DFT results

Compound & Case & Functional & Remark & Result \\
\hline
a-GaZnO (Ga:Zn = 1:5) & Zn atom (bonded to 4 O at 1.87 to 2.27 Å), quenched structure 7, no defects & r2SCAN & such values missed their lab check; a learned potential made the glass & ⁶⁷Zn quadrupole coupling constant (C_Q) 39.1 MHz; η (EFG) 0.62 \\
amorphous indium gallium zinc oxide with an atomic ratio of In:Ga:Zn = 1:1:2 & Zn atom (bonded to 4 O; 2.54 Å from the defect) at interstitial H (charge +1; as a hydroxyl; nearest metals Ga at 2.4 Å, Zn at 2.5 Å, Ga at 2.7 Å, Zn at 2.8 Å and In at 2.9 Å) & r2SCAN & such values missed their lab check; a learned potential made the glass & ⁶⁷Zn quadrupole coupling constant (C_Q) 18.9 MHz; η (EFG) 0.56 \\
amorphous indium gallium zinc oxide with an atomic ratio of In:Ga:Zn = 1:3:6 & Zn atom (bonded to 4 O; 2.91 Å from the defect) at an O vacancy holding one H (charge +1; as H on metal; the missing O was bonded to 1 Ga and 3 Zn; nearest metals Zn at 1.8 Å, Zn at 1.8 Å, Zn at 2.7 Å, Zn at 2.9 Å and Ga at 2.9 Å) & LAK on r2SCAN geometries & such values missed their lab check; a learned potential made the glass; includes a lasting rearrangement of the glass; the sign means little, as η is near 1 & ⁶⁷Zn quadrupole coupling constant (C_Q) -12.2 MHz \\
a-GaZnO (Ga:Zn = 1:2) & Zn atom (bonded to 4 O; 3.72 Å from the defect) at an O vacancy (charge 0; the missing O was bonded to 1 Ga and 2 Zn; nearest metals Zn at 1.3 Å, Ga at 1.6 Å, Zn at 2.2 Å, Zn at 3.4 Å and Ga at 3.4 Å) & LAK on r2SCAN geometries & such values missed their lab check; a learned potential made the glass & ⁶⁷Zn quadrupole coupling constant (C_Q) 32.6 MHz \\
amorphous indium gallium zinc oxide with an atomic ratio of In:Ga:Zn = 1:1:4 & Zn atom (neighbours O at 1.97, 1.99, 2.27 and 2.29 Å; H at 1.64 Å; nearest metal Ga at 2.87 Å; 1.64 Å from the defect) at interstitial H (charge -1; as H on metal; nearest metals Zn at 1.6 Å, Zn at 1.7 Å, In at 2.9 Å, In at 2.9 Å and Zn at 3.0 Å) & LAK on r2SCAN geometries & such values missed their lab check; a learned potential made the glass; usually not the lowest form at this charge; the sign means little, as η is near 1 & ⁶⁷Zn quadrupole coupling constant (C_Q) -21.2 MHz; η (EFG) 0.99 \\
amorphous indium gallium zinc oxide with an atomic ratio of In:Ga:Zn = 2:1:3 & Zn atom (bonded to 4 O at 1.92 to 2.04 Å), quenched structure 6, no defects & HSE06 on r2SCAN geometries & such values missed their lab check; a learned potential made the glass & ⁶⁷Zn quadrupole coupling constant (C_Q) -17.6 MHz \\
amorphous In-Zn oxide (In:Zn = 1:2) & Zn atom (bonded to 4 O; 2.87 Å from the defect) at interstitial H (charge +1; as a hydroxyl; nearest metals Zn at 2.2 Å, In at 2.5 Å, In at 2.7 Å, Zn at 2.8 Å and Zn at 2.9 Å) & LAK on r2SCAN geometries & such values missed their lab check; a learned potential made the glass & ⁶⁷Zn quadrupole coupling constant (C_Q) 21.8 MHz \\
a-GaZnO (Ga:Zn = 2:1) & Zn atom (bonded to 4 O; 3.98 Å from the defect) at interstitial H (charge -1; as a hydroxyl; nearest metals Ga at 2.4 Å, Ga at 2.5 Å, Ga at 2.6 Å, Ga at 2.8 Å and Zn at 3.0 Å) & r2SCAN & such values missed their lab check; a learned potential made the glass; metals trap two of the electrons; includes a lasting rearrangement of the glass & ⁶⁷Zn quadrupole coupling constant (C_Q) -25.9 MHz; η (EFG) 0.65 \\
amorphous In-Ga-Zn oxide (In:Ga:Zn = 5:1:6) & Zn atom (bonded to 4 O at 1.88 to 2.08 Å), defect-free, quenched sample 5 & HSE06 on r2SCAN geometries & such values missed their lab check; a learned potential made the glass & ⁶⁷Zn quadrupole coupling constant (C_Q) -22.4 MHz \\
amorphous indium gallium zinc oxide with an atomic ratio of In:Ga:Zn = 1:3:2 & Zn atom (with a share of the trapped electrons; neighbours O at 1.99, 2.03 and 2.18 Å; nearest metal In at 2.72 Å; 1.41 Å from the defect) at an O vacancy (charge 0; the missing O was bonded to 2 In and 2 Zn; nearest metals Zn at 1.4 Å, In at 1.8 Å, Zn at 2.3 Å, In at 3.1 Å and Zn at 3.2 Å) & r2SCAN & such values missed their lab check; a learned potential made the glass; the sign means little, as η is near 1 & ⁶⁷Zn quadrupole coupling constant (C_Q) -14.7 MHz; η (EFG) 0.99 \\
amorphous In-Ga-Zn oxide (In:Ga:Zn = 2:1:2) & Zn atom (bonded to 4 O and 1 H; to 4 O without the defect; 1.90 Å from the defect) at interstitial H (charge -1; as H on metal; nearest metals In at 1.8 Å, Zn at 1.9 Å, Ga at 2.7 Å, Zn at 2.8 Å and In at 3.6 Å) & LAK on r2SCAN geometries & such values missed their lab check; a learned potential made the glass; usually not the lowest form at this charge; includes a lasting rearrangement of the glass & ⁶⁷Zn quadrupole coupling constant (C_Q) 29.0 MHz \\
low-density amorphous structure of InGaZnO$_{4}$ at 4.75 grams per cubic centimetre & Zn atom (bonded to 5 O; to 4 O without the defect; 3.85 Å from the defect) at an O vacancy (charge +2; the missing O was bonded to 2 Ga and 2 Zn; nearest metals Ga at 1.7 Å, Zn at 2.1 Å, Ga at 2.5 Å, Zn at 2.7 Å and Ga at 3.1 Å) & LAK on r2SCAN geometries & such values missed their lab check; a learned potential made the glass; includes a lasting rearrangement of the glass; the sign means little, as η is near 1 & ⁶⁷Zn quadrupole coupling constant (C_Q) -18.8 MHz \\
a-InZnO (In:Zn = 1:5) & Zn atom (bonded to 4 O; 2.37 Å from the defect) at interstitial H (charge +1; as a hydroxyl; nearest metals Zn at 2.4 Å, Zn at 2.4 Å, Zn at 2.6 Å, Zn at 2.6 Å and In at 2.7 Å) & LAK on r2SCAN geometries & such values missed their lab check; a learned potential made the glass & ⁶⁷Zn quadrupole coupling constant (C_Q) 24.7 MHz \\
a-GaZnO (Ga:Zn = 1:1) & Zn atom (bonded to 4 O; 3.65 Å from the defect) at an O vacancy holding one H (charge +1; as H on metal; the missing O was bonded to 1 Ga and 2 Zn; nearest metals Zn at 1.7 Å, Zn at 2.0 Å, Ga at 2.9 Å, Ga at 3.0 Å and Ga at 3.4 Å) & r2SCAN & such values missed their lab check; a learned potential made the glass & ⁶⁷Zn quadrupole coupling constant (C_Q) 31.8 MHz; η (EFG) 0.41 \\
amorphous indium gallium zinc oxide with an atomic ratio of In:Ga:Zn = 4:2:3 & Zn atom (bonded to 4 O; 2.81 Å from the defect) at interstitial H (charge -1; as H on metal; nearest metals Zn at 1.6 Å, In at 2.0 Å, Zn at 2.7 Å, Zn at 2.8 Å and Zn at 3.1 Å) & r2SCAN & such values missed their lab check; a learned potential made the glass; usually not the lowest form at this charge; includes a lasting rearrangement of the glass & ⁶⁷Zn quadrupole coupling constant (C_Q) 33.4 MHz; η (EFG) 0.89 \\
a-InZnO (In:Zn = 2:1) & Zn atom (bonded to 4 O; 3.49 Å from the defect) at interstitial H (charge -1; as a hydroxyl; nearest metals Zn at 2.5 Å, Zn at 2.7 Å, In at 2.7 Å, In at 3.0 Å and In at 3.0 Å) & r2SCAN & such values missed their lab check; a learned potential made the glass; the structure isn't a minimum in HSE06; it may ionize in a larger cell; metals trap two of the electrons, and in HSE06 such forms are almost never as stable as charge +1; includes a lasting rearrangement of the glass & ⁶⁷Zn quadrupole coupling constant (C_Q) -23.1 MHz; η (EFG) 0.79 \\
amorphous In-Zn oxide (In:Zn = 5:1) & Zn atom (bonded to 4 O at 1.95 to 2.05 Å), defect-free, quenched sample 7 & r2SCAN & such values missed their lab check; a learned potential made the glass & ⁶⁷Zn quadrupole coupling constant (C_Q) 20.9 MHz; η (EFG) 0.18 \\
a-InZnO (In:Zn = 1:1) & Zn atom (bonded to 4 O; 3.78 Å from the defect) at an O vacancy (charge 0; the missing O was bonded to 1 In and 3 Zn; nearest metals In at 1.9 Å, Zn at 2.0 Å, Zn at 2.3 Å, Zn at 2.4 Å and In at 2.9 Å) & HSE06 on r2SCAN geometries & such values missed their lab check; a learned potential made the glass; it may ionize in a larger cell & ⁶⁷Zn quadrupole coupling constant (C_Q) -32.4 MHz \\
amorphous indium gallium zinc oxide with an atomic ratio of In:Ga:Zn = 10:1:1 & Zn atom (bonded to 4 O; 3.68 Å from the defect) at an O vacancy holding one H (charge +1; as H on metal; the missing O was bonded to 4 In; nearest metals In at 2.1 Å, In at 2.1 Å, In at 2.5 Å, In at 2.9 Å and Zn at 3.7 Å) & HSE06 on r2SCAN geometries & such values missed their lab check; a learned potential made the glass & ⁶⁷Zn quadrupole coupling constant (C_Q) -17.0 MHz \\
a-InZnO (In:Zn = 1:3) & Zn atom (bonded to 4 O; 4.00 Å from the defect) at interstitial H (charge -1; as H on metal; nearest metals Zn at 1.6 Å, Zn at 2.4 Å, Zn at 2.4 Å, Zn at 2.7 Å and Zn at 3.2 Å) & r2SCAN & such values missed their lab check; a learned potential made the glass; usually not the lowest form at this charge; includes a lasting rearrangement of the glass; the sign means little, as η is near 1 & ⁶⁷Zn quadrupole coupling constant (C_Q) 11.8 MHz; η (EFG) 0.91 \\
amorphous indium gallium zinc oxide with an atomic ratio of In:Ga:Zn = 2:3:1 & Zn atom (bonded to 4 O at 1.92 to 2.08 Å), quenched structure 8, no defects & r2SCAN & such values missed their lab check; a learned potential made the glass & ⁶⁷Zn quadrupole coupling constant (C_Q) 14.4 MHz; η (EFG) 0.38 \\
amorphous In-Ga-Zn oxide (In:Ga:Zn = 3:1:1) & Zn atom (bonded to 3 O; to 4 O without the defect; 2.42 Å from the defect) at an O vacancy (charge 0; the missing O was bonded to 3 In and 1 Zn; nearest metals In at 1.8 Å, In at 2.1 Å, Zn at 2.4 Å, In at 2.4 Å and Ga at 2.9 Å) & HSE06 on r2SCAN geometries & such values missed their lab check; a learned potential made the glass & ⁶⁷Zn quadrupole coupling constant (C_Q) 54.3 MHz \\